Relaxed structures from a DFT study of Ru at the Σ5 (001) twist grain boundary in fcc Ir

They can include metastable forms and reference structures, such as a clean host or a free molecule. Learned potentials proposed many of the starting structures, and made any amorphous part.

A periodic cell (Ir139Ru), relaxed in r2SCAN with the first 20 atoms held:
140
Lattice="6.0794 6.0794 0 -6.0794 6.0794 0 -1.2228 -2.4329 27.4378" pbc="T T T"
Ir -0.001 0.001 0.864
Ir -0.001 6.08 0.864
Ir -1.23 2.445 1.172
Ir 1.23 3.635 1.172
Ir -2.444 4.85 1.172
Ir 3.635 4.849 1.172
Ir -3.634 7.31 1.171
Ir 2.445 7.31 1.171
Ir -1.23 8.524 1.172
Ir 1.23 9.714 1.172
Ir -1.815 -0.624 26.271
Ir -0.621 1.839 26.271
Ir -3.026 3.052 26.274
Ir 3.053 3.052 26.274
Ir -5.492 4.243 26.271
Ir 0.587 4.243 26.271
Ir -1.815 5.455 26.271
Ir -0.621 7.919 26.271
Ir -4.259 6.686 26.572
Ir 1.82 6.686 26.572
Ir 0.606 1.811 3.001
Ir -3.039 3.04 3.041
Ir 3.04 3.04 3.041
Ir -0.604 4.268 3.002
Ir -4.267 5.473 3.003
Ir 1.813 5.473 3.003
Ir -1.811 6.686 3.002
Ir 4.269 6.686 3.002
Ir 0.606 7.89 3.001
Ir -0.604 10.348 3.002
Ir 0.001 0 4.943
Ir -1.203 2.435 4.941
Ir 1.205 3.646 4.941
Ir -2.433 4.875 4.94
Ir 3.646 4.876 4.94
Ir 0.001 6.08 4.943
Ir -3.644 7.284 4.941
Ir 2.435 7.284 4.94
Ir -1.204 8.514 4.941
Ir 1.205 9.725 4.941
Ir 0.624 1.822 6.863
Ir -3.038 3.04 6.864
Ir 3.041 3.04 6.864
Ir -0.622 4.258 6.864
Ir -4.257 5.457 6.864
Ir 1.822 5.457 6.864
Ir -1.82 6.702 6.863
Ir 4.26 6.702 6.863
Ir 0.624 7.901 6.863
Ir -0.622 10.338 6.864
Ir 0.001 0 8.784
Ir -1.203 2.434 8.787
Ir 1.205 3.645 8.787
Ir -2.433 4.875 8.787
Ir 3.646 4.875 8.786
Ir 0.001 6.08 8.784
Ir -3.644 7.284 8.786
Ir 2.435 7.284 8.787
Ir -1.203 8.514 8.786
Ir 1.206 9.725 8.786
Ir -1.811 0.607 10.725
Ir 0.607 1.812 10.727
Ir -3.038 3.04 10.685
Ir 3.041 3.039 10.686
Ir -0.604 4.27 10.727
Ir -4.268 5.475 10.724
Ir 1.812 5.474 10.725
Ir -1.811 6.686 10.725
Ir 0.607 7.891 10.726
Ir -0.605 10.348 10.725
Ir -1.228 2.446 12.556
Ir -4.847 3.637 12.555
Ir 1.234 3.636 12.556
Ir -2.447 4.849 12.554
Ir 3.635 4.847 12.554
Ir -3.631 7.311 12.558
Ir 2.45 7.312 12.557
Ir -1.228 8.524 12.555
Ir 0 -0.003 12.852
Ir 0.004 6.077 12.857
Ir -3.046 3.041 14.594
Ir 3.037 3.031 14.607
Ir -0.601 1.808 14.895
Ir -5.489 4.272 14.893
Ir 0.59 4.271 14.893
Ir -1.812 5.487 14.894
Ir 4.271 5.485 14.889
Ir -4.271 6.677 14.894
Ir 1.801 6.672 14.889
Ir -0.608 7.883 14.897
Ir -2.439 1.224 16.72
Ir 1.24 2.427 16.716
Ir -1.238 3.65 16.715
Ir 2.431 4.847 16.72
Ir -3.65 4.864 16.723
Ru -2.432 7.301 16.707
Ir 1.22 8.507 16.718
Ir -1.237 9.714 16.713
Ir 0.003 0.006 16.761
Ir -0.015 6.085 16.761
Ir 3.037 3.031 18.646
Ir -1.844 5.484 18.648
Ir -1.839 -0.606 18.655
Ir -0.608 1.835 18.655
Ir -3.046 3.04 18.651
Ir -5.479 4.244 18.655
Ir 0.602 4.245 18.654
Ir -4.243 6.686 18.66
Ir 1.831 6.682 18.663
Ir -0.616 7.911 18.652
Ir -0.006 -0.01 20.589
Ir -2.43 1.224 20.578
Ir -4.872 2.424 20.581
Ir 1.206 2.422 20.577
Ir -1.219 3.651 20.575
Ir -3.651 4.865 20.576
Ir 2.426 4.866 20.581
Ir -0.004 6.072 20.584
Ir -2.43 7.304 20.577
Ir -1.222 9.733 20.57
Ir -1.825 -0.598 22.502
Ir -0.615 1.814 22.503
Ir -3.055 3.043 22.495
Ir 3.025 3.042 22.494
Ir -5.464 4.251 22.502
Ir 0.615 4.252 22.502
Ir -1.826 5.481 22.501
Ir -4.258 6.687 22.506
Ir 1.821 6.687 22.507
Ir -0.615 7.893 22.502
Ir 0.007 0.002 24.443
Ir -2.45 1.215 24.443
Ir -4.865 2.422 24.439
Ir 1.215 2.423 24.439
Ir -1.222 3.646 24.399
Ir -3.651 4.873 24.438
Ir 2.429 4.872 24.438
Ir 0.008 6.08 24.444
Ir -2.449 7.295 24.442
Ir -1.222 9.725 24.399

A periodic cell (Ir139Ru), relaxed in r2SCAN with the first 20 atoms held:
140
Lattice="6.0794 6.0794 0 -6.0794 6.0794 0 -1.2228 -2.4329 27.4378" pbc="T T T"
Ir -0.001 0.001 0.864
Ir -0.001 6.08 0.864
Ir -1.23 2.445 1.172
Ir 1.23 3.635 1.172
Ir -2.444 4.85 1.172
Ir 3.635 4.849 1.172
Ir -3.634 7.31 1.171
Ir 2.445 7.31 1.171
Ir -1.23 8.524 1.172
Ir 1.23 9.714 1.172
Ir -1.815 -0.624 26.271
Ir -0.621 1.839 26.271
Ir -3.026 3.052 26.274
Ir 3.053 3.052 26.274
Ir -5.492 4.243 26.271
Ir 0.587 4.243 26.271
Ir -1.815 5.455 26.271
Ir -0.621 7.919 26.271
Ir -4.259 6.686 26.572
Ir 1.82 6.686 26.572
Ir 0.606 1.81 3.001
Ir -3.039 3.04 3.041
Ir 3.039 3.04 3.042
Ir -0.604 4.269 3.002
Ir -4.266 5.473 3.002
Ir 1.813 5.473 3.002
Ir -1.81 6.686 3.003
Ir 4.269 6.685 3.003
Ir 0.607 7.89 3.002
Ir -0.604 10.348 3.002
Ir 0.002 0 4.943
Ir -1.203 2.434 4.941
Ir 1.206 3.645 4.941
Ir -2.432 4.875 4.941
Ir 3.647 4.874 4.941
Ir 0.002 6.079 4.943
Ir -3.643 7.283 4.941
Ir 2.437 7.284 4.94
Ir -1.202 8.513 4.941
Ir 1.206 9.725 4.941
Ir 0.625 1.82 6.864
Ir -3.038 3.04 6.865
Ir 3.043 3.042 6.86
Ir -0.617 4.255 6.86
Ir -4.257 5.457 6.864
Ir 1.823 5.457 6.864
Ir -1.82 6.7 6.865
Ir 4.258 6.702 6.86
Ir 0.623 7.898 6.861
Ir -0.62 10.337 6.865
Ir 0.01 -0.004 8.788
Ir -1.202 2.433 8.787
Ir 1.205 3.642 8.786
Ir -2.442 4.877 8.793
Ir 3.648 4.872 8.787
Ir 0.001 6.079 8.783
Ir -3.646 7.276 8.789
Ir 2.438 7.282 8.786
Ir -1.201 8.513 8.786
Ir 1.209 9.73 8.789
Ir -1.802 0.6 10.722
Ir 0.613 1.796 10.725
Ir -3.04 3.049 10.681
Ir 3.038 3.031 10.682
Ir -0.607 4.273 10.723
Ru -4.264 5.466 10.735
Ir 1.814 5.472 10.722
Ir -1.82 6.682 10.72
Ir 0.612 7.894 10.723
Ir -0.59 10.352 10.725
Ir -1.227 2.443 12.548
Ir -4.841 3.639 12.547
Ir 1.234 3.633 12.549
Ir -2.446 4.846 12.544
Ir 3.636 4.842 12.55
Ir -3.63 7.303 12.544
Ir -1.228 8.522 12.549
Ir 2.455 7.31 12.551
Ir 0.015 -0.007 12.835
Ir 0.004 6.077 12.849
Ir -3.045 3.04 14.586
Ir 3.034 3.044 14.591
Ir -0.605 1.807 14.888
Ir -5.491 4.272 14.886
Ir 0.587 4.273 14.886
Ir -1.815 5.488 14.884
Ir 4.266 5.486 14.884
Ir -4.28 6.677 14.88
Ir 1.798 6.676 14.882
Ir -0.605 7.888 14.889
Ir -2.441 1.226 16.717
Ir 1.224 2.433 16.714
Ir -1.235 3.648 16.711
Ir -3.655 4.855 16.717
Ir 2.424 4.856 16.718
Ir -2.442 7.306 16.718
Ir 1.223 8.512 16.715
Ir -1.234 9.728 16.712
Ir -0.005 0.003 16.757
Ir -0.006 6.082 16.758
Ir -3.047 3.04 18.65
Ir 3.033 3.04 18.65
Ir -1.841 -0.604 18.655
Ir -0.611 1.834 18.654
Ir -5.479 4.246 18.655
Ir 0.601 4.246 18.654
Ir -1.841 5.475 18.654
Ir -4.251 6.685 18.662
Ir 1.829 6.685 18.662
Ir -0.611 7.913 18.654
Ir -0.004 -0.007 20.585
Ir -2.431 1.226 20.578
Ir -4.876 2.423 20.579
Ir 1.204 2.423 20.578
Ir -1.223 3.656 20.571
Ir -3.653 4.864 20.578
Ir 2.427 4.864 20.578
Ir -0.004 6.072 20.585
Ir -2.431 7.305 20.578
Ir -1.223 9.735 20.571
Ir -1.827 -0.597 22.502
Ir -0.616 1.815 22.502
Ir -3.055 3.043 22.495
Ir 3.024 3.043 22.495
Ir -5.465 4.252 22.502
Ir 0.615 4.252 22.502
Ir -1.827 5.482 22.502
Ir -4.259 6.688 22.507
Ir 1.82 6.688 22.507
Ir -0.616 7.894 22.502
Ir 0.007 0.001 24.444
Ir -2.45 1.215 24.442
Ir -4.865 2.423 24.439
Ir 1.214 2.423 24.439
Ir -1.222 3.646 24.399
Ir -3.651 4.873 24.438
Ir 2.428 4.873 24.438
Ir 0.007 6.081 24.444
Ir -2.45 7.295 24.442
Ir -1.222 9.725 24.399

A periodic cell (Ir139Ru), relaxed in r2SCAN with the first 20 atoms held:
140
Lattice="6.0794 6.0794 0 -6.0794 6.0794 0 -1.2228 -2.4329 27.4378" pbc="T T T"
Ir -0.001 0.001 0.864
Ir -0.001 6.08 0.864
Ir -1.23 2.445 1.172
Ir 1.23 3.635 1.172
Ir -2.444 4.85 1.172
Ir 3.635 4.849 1.172
Ir -3.634 7.31 1.171
Ir 2.445 7.31 1.171
Ir -1.23 8.524 1.172
Ir 1.23 9.714 1.172
Ir -1.815 -0.624 26.271
Ir -0.621 1.839 26.271
Ir -3.026 3.052 26.274
Ir 3.053 3.052 26.274
Ir -5.492 4.243 26.271
Ir 0.587 4.243 26.271
Ir -1.815 5.455 26.271
Ir -0.621 7.919 26.271
Ir -4.259 6.686 26.572
Ir 1.82 6.686 26.572
Ir 0.606 1.81 3.001
Ir -3.039 3.04 3.041
Ir 3.04 3.04 3.041
Ir -0.604 4.268 3.002
Ir -4.266 5.473 3.003
Ir 1.813 5.473 3.003
Ir -1.81 6.686 3.002
Ir 4.269 6.685 3.003
Ir 0.606 7.89 3.001
Ir -0.604 10.347 3.002
Ir 0.002 0 4.943
Ir -1.203 2.434 4.941
Ir 1.206 3.645 4.941
Ir -2.433 4.875 4.94
Ir 3.647 4.875 4.94
Ir 0.002 6.079 4.943
Ir -3.643 7.284 4.941
Ir 2.436 7.284 4.94
Ir -1.203 8.513 4.941
Ir 1.206 9.724 4.941
Ir 0.625 1.821 6.863
Ir -3.038 3.039 6.864
Ir 3.042 3.039 6.864
Ir -0.621 4.257 6.864
Ir -4.257 5.457 6.864
Ir 1.822 5.456 6.864
Ir -1.819 6.701 6.863
Ir 4.26 6.701 6.863
Ir 0.625 7.9 6.863
Ir -0.621 10.337 6.864
Ir 0.002 -0.001 8.784
Ir -1.202 2.433 8.787
Ir 1.207 3.644 8.787
Ir -2.432 4.874 8.787
Ir 3.647 4.874 8.786
Ir 0.002 6.079 8.784
Ir -3.643 7.282 8.787
Ir 2.436 7.283 8.786
Ir -1.202 8.512 8.786
Ir 1.207 9.724 8.787
Ir -1.81 0.605 10.725
Ir 0.608 1.81 10.726
Ir -3.037 3.037 10.685
Ir 3.043 3.037 10.686
Ir -0.603 4.267 10.726
Ir -4.266 5.472 10.725
Ir 1.814 5.472 10.724
Ir -1.809 6.685 10.726
Ir 0.607 7.889 10.726
Ir -0.604 10.347 10.726
Ir -1.227 2.443 12.555
Ir -4.846 3.633 12.554
Ir 1.234 3.636 12.554
Ir -2.445 4.845 12.555
Ir 3.636 4.845 12.555
Ir -3.628 7.311 12.558
Ir 2.451 7.309 12.557
Ir -1.226 8.522 12.557
Ir 0.006 -0.003 12.857
Ir 0.006 6.073 12.852
Ir -3.047 3.04 14.594
Ir 3.042 3.045 14.607
Ir -0.601 1.808 14.895
Ir -5.493 4.272 14.896
Ir 0.589 4.275 14.891
Ir -1.813 5.489 14.889
Ir 4.27 5.482 14.891
Ir -4.28 6.677 14.889
Ir 1.798 6.678 14.889
Ir -0.606 7.895 14.901
Ir -2.436 1.221 16.72
Ir 1.231 2.437 16.718
Ir -1.234 3.649 16.715
Ir 2.438 4.85 16.718
Ir -3.658 4.851 16.721
Ir -2.436 7.318 16.719
Ir 1.213 8.516 16.72
Ru -1.231 9.735 16.702
Ir -0.009 -0.008 16.761
Ir -0.01 6.089 16.761
Ir 3.04 3.043 18.646
Ir -5.488 4.242 18.648
Ir -1.839 -0.61 18.652
Ir -0.609 1.835 18.655
Ir -3.047 3.04 18.651
Ir 0.602 4.248 18.654
Ir -1.843 5.478 18.655
Ir -4.251 6.685 18.662
Ir 1.83 6.684 18.662
Ir -0.613 7.92 18.652
Ir -0.004 -0.008 20.584
Ir -2.432 1.228 20.58
Ir -4.876 2.425 20.577
Ir 1.202 2.422 20.582
Ir -1.222 3.656 20.571
Ir -3.649 4.867 20.582
Ir 2.428 4.864 20.577
Ir -0.002 6.07 20.589
Ir -2.43 7.306 20.576
Ir -1.222 9.735 20.57
Ir -1.826 -0.597 22.502
Ir -0.615 1.815 22.502
Ir -3.055 3.043 22.495
Ir 3.025 3.043 22.494
Ir -5.465 4.252 22.501
Ir 0.615 4.253 22.502
Ir -1.826 5.482 22.503
Ir -4.26 6.688 22.506
Ir 1.821 6.688 22.507
Ir -0.615 7.895 22.502
Ir 0.007 0.001 24.444
Ir -2.449 1.215 24.442
Ir -4.865 2.423 24.439
Ir 1.214 2.424 24.439
Ir -1.221 3.645 24.4
Ir -3.651 4.873 24.438
Ir 2.428 4.873 24.439
Ir 0.006 6.081 24.443
Ir -2.45 7.295 24.442
Ir -1.222 9.725 24.399

A periodic cell (Ir139Ru), relaxed in r2SCAN with the first 20 atoms held:
140
Lattice="6.0794 6.0794 0 -6.0794 6.0794 0 -1.2228 -2.4329 27.4378" pbc="T T T"
Ir -0.001 0.001 0.864
Ir -0.001 6.08 0.864
Ir -1.23 2.445 1.172
Ir 1.23 3.635 1.172
Ir -2.444 4.85 1.172
Ir 3.635 4.849 1.172
Ir -3.634 7.31 1.171
Ir 2.445 7.31 1.171
Ir -1.23 8.524 1.172
Ir 1.23 9.714 1.172
Ir -1.815 -0.624 26.271
Ir -0.621 1.839 26.271
Ir -3.026 3.052 26.274
Ir 3.053 3.052 26.274
Ir -5.492 4.243 26.271
Ir 0.587 4.243 26.271
Ir -1.815 5.455 26.271
Ir -0.621 7.919 26.271
Ir -4.259 6.686 26.572
Ir 1.82 6.686 26.572
Ir 0.607 1.811 3.001
Ir -3.039 3.04 3.041
Ir 3.04 3.04 3.041
Ir -0.604 4.269 3.002
Ir -4.266 5.474 3.003
Ir 1.813 5.474 3.003
Ir -1.81 6.686 3.002
Ir 4.269 6.686 3.003
Ir 0.607 7.89 3.001
Ir -0.604 10.348 3.002
Ir 0.002 0.001 4.943
Ir -1.203 2.435 4.941
Ir 1.206 3.646 4.941
Ir -2.433 4.876 4.94
Ir 3.647 4.876 4.941
Ir 0.002 6.08 4.943
Ir -3.643 7.285 4.94
Ir 2.436 7.285 4.94
Ir -1.203 8.515 4.941
Ir 1.206 9.726 4.941
Ir 0.625 1.822 6.863
Ir -3.038 3.04 6.864
Ir 3.042 3.041 6.864
Ir -0.621 4.259 6.864
Ir -4.257 5.458 6.864
Ir 1.823 5.458 6.864
Ir -1.819 6.703 6.863
Ir 4.261 6.702 6.863
Ir 0.625 7.902 6.863
Ir -0.621 10.339 6.864
Ir 0.003 0.001 8.784
Ir -1.202 2.435 8.787
Ir 1.207 3.646 8.786
Ir -2.432 4.876 8.786
Ir 3.647 4.876 8.787
Ir 0.002 6.08 8.784
Ir -3.643 7.285 8.786
Ir 2.436 7.285 8.787
Ir -1.202 8.514 8.787
Ir 1.207 9.725 8.787
Ir -1.809 0.607 10.725
Ir 0.609 1.813 10.726
Ir -3.036 3.041 10.685
Ir 3.043 3.041 10.686
Ir -0.602 4.271 10.726
Ir -4.266 5.475 10.724
Ir 1.813 5.475 10.726
Ir -1.81 6.687 10.724
Ir 0.609 7.893 10.726
Ir -0.603 10.35 10.726
Ir -1.225 2.448 12.555
Ir -4.844 3.638 12.555
Ir 1.234 3.638 12.556
Ir -2.444 4.849 12.555
Ir 3.635 4.847 12.555
Ir -3.629 7.313 12.557
Ir 2.452 7.313 12.557
Ir -1.226 8.525 12.554
Ir 0.004 -0.001 12.857
Ir 0.004 6.082 12.852
Ir -3.044 3.04 14.594
Ir 3.024 3.035 14.607
Ir -0.602 1.807 14.899
Ir -5.494 4.27 14.892
Ir 0.59 4.262 14.899
Ir -1.811 5.482 14.891
Ir 4.267 5.483 14.89
Ir -4.283 6.678 14.89
Ir 1.801 6.672 14.888
Ir -0.604 7.882 14.894
Ir -2.436 1.227 16.72
Ru 1.222 2.423 16.704
Ir -1.223 3.642 16.717
Ir 2.421 4.839 16.72
Ir -3.658 4.857 16.72
Ir -2.453 7.308 16.718
Ir 1.224 8.509 16.718
Ir -1.24 9.721 16.715
Ir -0.001 0.011 16.762
Ir 0 6.073 16.761
Ir -0.601 1.836 18.648
Ir 3.026 3.035 18.646
Ir -1.841 -0.606 18.655
Ir -3.046 3.038 18.652
Ir -5.48 4.244 18.655
Ir 0.603 4.237 18.652
Ir -1.842 5.475 18.655
Ir -4.253 6.69 18.66
Ir 1.831 6.681 18.663
Ir -0.612 7.91 18.654
Ir -0.004 -0.007 20.584
Ir -2.434 1.222 20.581
Ir -4.876 2.422 20.578
Ir 1.205 2.422 20.578
Ir -1.221 3.653 20.569
Ir -3.651 4.86 20.58
Ir 2.426 4.861 20.577
Ir -0.006 6.074 20.589
Ir -2.432 7.304 20.577
Ir -1.22 9.735 20.574
Ir -1.826 -0.598 22.502
Ir -0.615 1.814 22.501
Ir -3.056 3.042 22.495
Ir 3.024 3.042 22.494
Ir -5.465 4.251 22.502
Ir 0.615 4.251 22.502
Ir -1.827 5.481 22.502
Ir -4.26 6.687 22.506
Ir 1.82 6.687 22.507
Ir -0.615 7.892 22.502
Ir 0.007 0.001 24.444
Ir -2.449 1.215 24.442
Ir -4.865 2.423 24.441
Ir 1.214 2.422 24.44
Ir -1.222 3.645 24.399
Ir -3.652 4.873 24.438
Ir 2.428 4.872 24.438
Ir 0.009 6.08 24.444
Ir -2.45 7.294 24.442
Ir -1.222 9.724 24.398

A periodic cell (Ir139Ru), relaxed in r2SCAN with the first 20 atoms held:
140
Lattice="6.0794 6.0794 0 -6.0794 6.0794 0 -1.2228 -2.4329 27.4378" pbc="T T T"
Ir -0.001 0.001 0.864
Ir -0.001 6.08 0.864
Ir -1.23 2.445 1.172
Ir 1.23 3.635 1.172
Ir -2.444 4.85 1.172
Ir 3.635 4.849 1.172
Ir -3.634 7.31 1.171
Ir 2.445 7.31 1.171
Ir -1.23 8.524 1.172
Ir 1.23 9.714 1.172
Ir -1.815 -0.624 26.271
Ir -0.621 1.839 26.271
Ir -3.026 3.052 26.274
Ir 3.053 3.052 26.274
Ir -5.492 4.243 26.271
Ir 0.587 4.243 26.271
Ir -1.815 5.455 26.271
Ir -0.621 7.919 26.271
Ir -4.259 6.686 26.572
Ir 1.82 6.686 26.572
Ir 0.606 1.81 3.002
Ir -3.039 3.041 3.041
Ir 3.04 3.04 3.041
Ir -0.604 4.268 3.001
Ir -4.267 5.474 3.002
Ir 1.813 5.473 3.003
Ir -1.81 6.686 3.003
Ir 4.269 6.686 3.002
Ir 0.606 7.89 3.001
Ir -0.604 10.348 3.002
Ir 0.001 0 4.943
Ir -1.204 2.434 4.941
Ir 1.205 3.645 4.941
Ir -2.433 4.875 4.94
Ir 3.647 4.875 4.941
Ir 0.002 6.08 4.943
Ir -3.644 7.285 4.94
Ir 2.436 7.284 4.94
Ir -1.203 8.514 4.941
Ir 1.205 9.725 4.941
Ir 0.625 1.824 6.86
Ir -3.035 3.038 6.86
Ir 3.042 3.04 6.865
Ir -0.622 4.258 6.864
Ir -4.258 5.457 6.865
Ir 1.82 5.459 6.862
Ir -1.822 6.698 6.859
Ir 4.26 6.701 6.864
Ir 0.623 7.903 6.865
Ir -0.621 10.338 6.865
Ir -0.002 -0.007 8.788
Ir -1.204 2.432 8.787
Ir 1.205 3.644 8.786
Ir -2.436 4.877 8.786
Ir 3.653 4.873 8.789
Ir 0.002 6.081 8.783
Ir -3.644 7.284 8.787
Ir 2.436 7.283 8.786
Ir -1.199 8.523 8.793
Ir 1.2 9.727 8.788
Ir -1.805 0.594 10.724
Ir 0.603 1.805 10.723
Ir -3.044 3.044 10.682
Ir 3.053 3.043 10.681
Ir -0.605 4.269 10.723
Ir -4.281 5.47 10.723
Ir 1.817 5.47 10.722
Ir -1.805 6.689 10.722
Ir 0.604 7.902 10.721
Ru -0.611 10.347 10.736
Ir -4.853 3.638 12.543
Ir 1.234 3.633 12.549
Ir -2.447 4.848 12.549
Ir 3.639 4.843 12.547
Ir 2.449 7.313 12.55
Ir -1.227 8.527 12.545
Ir -1.231 2.445 12.55
Ir -3.63 7.312 12.55
Ir 0 -0.011 12.836
Ir 0.005 6.079 12.849
Ir -3.041 3.039 14.591
Ir 3.034 3.039 14.586
Ir -0.604 1.807 14.89
Ir -5.489 4.271 14.885
Ir 0.59 4.272 14.886
Ir -1.811 5.486 14.883
Ir 4.268 5.485 14.883
Ir -4.28 6.675 14.882
Ir 1.801 6.675 14.882
Ir -0.601 7.889 14.889
Ir -2.439 1.224 16.718
Ir 1.225 2.432 16.715
Ir -1.232 3.647 16.712
Ir -3.653 4.854 16.716
Ir 2.426 4.854 16.718
Ir -2.439 7.304 16.716
Ir 1.226 8.512 16.715
Ir -1.233 9.727 16.712
Ir -0.003 0.001 16.757
Ir -0.003 6.082 16.758
Ir -3.046 3.039 18.65
Ir 3.034 3.039 18.65
Ir -1.84 -0.605 18.655
Ir -0.61 1.833 18.654
Ir -5.478 4.245 18.655
Ir 0.601 4.245 18.654
Ir -1.84 5.474 18.654
Ir -4.249 6.684 18.662
Ir 1.83 6.684 18.662
Ir -0.611 7.913 18.654
Ir -0.003 -0.008 20.585
Ir -2.43 1.225 20.578
Ir -4.875 2.422 20.579
Ir 1.205 2.423 20.578
Ir -1.222 3.655 20.571
Ir -3.652 4.863 20.578
Ir 2.428 4.864 20.578
Ir -0.003 6.072 20.585
Ir -2.43 7.304 20.578
Ir -1.222 9.735 20.571
Ir -1.826 -0.597 22.502
Ir -0.615 1.814 22.502
Ir -3.055 3.043 22.495
Ir 3.025 3.043 22.495
Ir -5.464 4.252 22.502
Ir 0.616 4.252 22.502
Ir -1.826 5.482 22.502
Ir -4.259 6.688 22.507
Ir 1.821 6.688 22.507
Ir -0.615 7.893 22.502
Ir 0.008 0.001 24.444
Ir -2.449 1.215 24.442
Ir -4.865 2.423 24.439
Ir 1.215 2.423 24.439
Ir -1.221 3.645 24.399
Ir -3.651 4.873 24.438
Ir 2.429 4.873 24.438
Ir 0.008 6.081 24.444
Ir -2.449 7.295 24.442
Ir -1.221 9.725 24.399

A periodic cell (Ir139Ru), relaxed in r2SCAN with the first 20 atoms held:
140
Lattice="6.0794 6.0794 0 -6.0794 6.0794 0 -1.2228 -2.4329 27.4378" pbc="T T T"
Ir -0.001 0.001 0.864
Ir -0.001 6.08 0.864
Ir -1.23 2.445 1.172
Ir 1.23 3.635 1.172
Ir -2.444 4.85 1.172
Ir 3.635 4.849 1.172
Ir -3.634 7.31 1.171
Ir 2.445 7.31 1.171
Ir -1.23 8.524 1.172
Ir 1.23 9.714 1.172
Ir -1.815 -0.624 26.271
Ir -0.621 1.839 26.271
Ir -3.026 3.052 26.274
Ir 3.053 3.052 26.274
Ir -5.492 4.243 26.271
Ir 0.587 4.243 26.271
Ir -1.815 5.455 26.271
Ir -0.621 7.919 26.271
Ir -4.259 6.686 26.572
Ir 1.82 6.686 26.572
Ir 0.607 1.81 3.001
Ir -3.039 3.039 3.041
Ir 3.041 3.04 3.041
Ir -0.604 4.268 3.002
Ir -4.266 5.474 3.003
Ir 1.813 5.473 3.003
Ir -1.81 6.687 3.003
Ir 4.27 6.686 3.002
Ir 0.606 7.89 3
Ir -0.603 10.348 3.002
Ir 0.002 0.001 4.943
Ir -1.202 2.435 4.941
Ir 1.206 3.646 4.942
Ir -2.432 4.876 4.94
Ir 3.647 4.875 4.94
Ir 0.002 6.08 4.943
Ir -3.643 7.285 4.941
Ir 2.437 7.284 4.94
Ir -1.202 8.515 4.941
Ir 1.207 9.725 4.941
Ir 0.625 1.821 6.864
Ir -3.04 3.042 6.86
Ir 3.041 3.04 6.865
Ir -0.619 4.257 6.866
Ir -4.256 5.459 6.865
Ir 1.826 5.461 6.86
Ir -1.816 6.701 6.861
Ir 4.262 6.702 6.864
Ir 0.625 7.901 6.863
Ir -0.622 10.336 6.861
Ir 0.006 0.008 8.788
Ir -1.195 2.431 8.788
Ir 1.205 3.636 8.793
Ir -2.433 4.876 8.786
Ir 3.648 4.875 8.787
Ir 0.003 6.079 8.783
Ir -3.649 7.286 8.789
Ir 2.44 7.282 8.786
Ir -1.2 8.515 8.786
Ir 1.209 9.726 8.786
Ir -1.794 0.611 10.723
Ru 0.616 1.814 10.736
Ir -3.028 3.035 10.681
Ir 3.033 3.035 10.681
Ir -0.599 4.258 10.72
Ir -4.27 5.487 10.723
Ir 1.81 5.47 10.722
Ir -1.813 6.69 10.722
Ir 0.61 7.891 10.723
Ir -0.597 10.356 10.723
Ir -1.218 2.444 12.543
Ir -4.84 3.637 12.55
Ir 1.236 3.634 12.544
Ir -2.442 4.845 12.548
Ir 3.637 4.846 12.548
Ir -3.631 7.315 12.549
Ir -1.225 8.528 12.549
Ir 2.454 7.311 12.551
Ir 0.01 0.008 12.835
Ir 0.005 6.077 12.849
Ir -3.051 3.04 14.591
Ir 3.032 3.041 14.586
Ir -0.607 1.807 14.887
Ir -5.492 4.271 14.887
Ir 0.585 4.269 14.886
Ir -1.815 5.485 14.883
Ir 4.266 5.486 14.883
Ir -4.281 6.676 14.882
Ir 1.798 6.674 14.882
Ir -0.606 7.886 14.888
Ir -2.442 1.224 16.716
Ir 1.222 2.431 16.715
Ir -1.236 3.646 16.712
Ir -3.656 4.855 16.718
Ir 2.423 4.854 16.717
Ir -2.442 7.304 16.717
Ir 1.222 8.511 16.715
Ir -1.236 9.726 16.711
Ir -0.007 0.001 16.757
Ir -0.007 6.08 16.758
Ir -3.047 3.039 18.65
Ir 3.031 3.039 18.65
Ir -1.843 -0.605 18.654
Ir -0.612 1.833 18.654
Ir -5.48 4.245 18.654
Ir 0.6 4.245 18.654
Ir -1.842 5.475 18.655
Ir -4.252 6.684 18.662
Ir 1.827 6.684 18.661
Ir -0.612 7.913 18.654
Ir -0.005 -0.008 20.585
Ir -2.432 1.225 20.578
Ir -4.876 2.422 20.579
Ir 1.203 2.422 20.579
Ir -1.223 3.655 20.571
Ir -3.654 4.863 20.578
Ir 2.426 4.863 20.578
Ir -0.005 6.072 20.585
Ir -2.432 7.304 20.578
Ir -1.223 9.734 20.571
Ir -1.827 -0.598 22.502
Ir -0.616 1.814 22.502
Ir -3.056 3.043 22.495
Ir 3.023 3.043 22.495
Ir -5.465 4.252 22.502
Ir 0.614 4.252 22.502
Ir -1.827 5.482 22.502
Ir -4.26 6.687 22.507
Ir 1.819 6.688 22.507
Ir -0.616 7.893 22.502
Ir 0.007 0.001 24.444
Ir -2.45 1.215 24.442
Ir -4.866 2.423 24.439
Ir 1.214 2.423 24.439
Ir -1.222 3.645 24.399
Ir -3.651 4.873 24.438
Ir 2.428 4.873 24.438
Ir 0.007 6.08 24.444
Ir -2.45 7.295 24.442
Ir -1.222 9.725 24.399
